Crystal  Space group  Functional  Remark  Conduction-band effective mass [m0]
TlK<sub>3</sub>Sr<sub>2</sub>O<sub>4</sub>  Cm, No. 8  HLE16  doubtful  1.62
BaPdO3  C2/m  LDA  doubtful  1.01